Computed values

* LaRuSbO6 [P312, #149], bands: r2scan: constrained RPA (on r2SCAN's bands without spin) partially screened Coulomb interaction U of the frontier d bands (cRPA) 3.1 eV, intra-atomic exchange parameter J_cRPA for the frontier d states 0.27 eV, frontier d-band interaction-to-bandwidth ratio U/W (cRPA) 3.03, ratio (cost of electron transfer between two ions)/(orbital broadening by hopping) 3.15